First-principles data

β-Ga2O3, zirconium-oxygen pair (Zr_Ga–O_i), charge 0, spin 1/2, on the Ga site with 6 O at a mean 2.00 Å, about C1 symmetry, nucleus: O with 1 Ga at 2.00 Å, 2 O at 2.05 to 2.19 Å and 1 Zr at 2.08 Å, part of the defect and with the most spin by HSE06 (remark: this charge is never the stable one) → oxygen-17 hyperfine interaction tensor eigenvalue closest to zero 69.9 MHz, principal component of A(¹⁷O) with the second-largest magnitude 70.8 MHz, ¹⁷O A-tensor eigenvalue of largest magnitude -251 MHz, A_iso^core(¹⁷O) 94.3 MHz
BN (F-43m), Mg on B's site next to Si on B's site, charge 0, C1 but nearly Cs symmetry by PBEsol at r²SCAN's lattice → mean separation of the defect's silicon atom from 4 neighbouring nitrogen atoms 1.680 angstrom